* CoCu2Sn4 (C2/m): r2SCAN meta-GGA average of the 8 shortest interatomic distances from the Co site 2.614 angstrom
* MnCoSi (Cm): DFT (PBEsol) (remark: not the ground state; doubtful) average of the 8 shortest interatomic distances from the Co site 2.408 angstrom
* Ta2CoMo6 (C2/m): r2SCAN meta-GGA average of the 8 shortest interatomic distances from the Co site 2.727 angstrom